| compound | space group | system | theory | result |
|---|---|---|---|---|
| epsilon-Fe5Al8 | - | point defect Bi_Fe (13-fold site), on 1 of 10 sublattice sites | GGA-PBEsol | density of states within about 0.4 eV of the Fermi energy 0.643 states/eV per atom; spin polarisation in the vicinity of the Fermi level -37.43 %; total magnetic moment per cell 9.911 Bohr magnetons; highest spin moment of any atom 1.705 Bohr magnetons |
| SrPd2Al | Pmmn | (100) surface, 8.6 Å thick | r2SCAN+rVV10 | vacuum work function 3.5 eV |
| Ag3Ni3TeO8 | C2/m | point defect Va_Ag (q = 0) (site 2 of 2), calculated in a cell of 30 atoms | r2SCAN+rVV10 | density of states within about 0.4 eV of the Fermi energy 0.168 states/eV per atom; total magnetic moment per cell 9 Bohr magnetons; highest spin moment of any atom 1.603 Bohr magnetons |
| Nb5Ru3 | P4/mmm | neutral Ru vacancy (site 2 of 2), 32-atom cell | mBEEF | density of states within about 0.4 eV of the Fermi energy 0.957 states/eV per atom |